PBEsol gives ZrTiSi2 (P21/m) (-3% biaxial strain in the (100) plane) a longest Si bond length in the first coordination shell of 2.884 Å and an out-of-plane strain normal to (100) of 1.664 %.
LDA gives trigonal Ge2SbGaTe5 (P3m1) (ε_biax = +3% in the (0001) plane, all other strains zero) (remark: doubtful) an electronic DOS in a window of about ±0.2 eV centered on the Fermi energy of 0.237 states/eV per atom.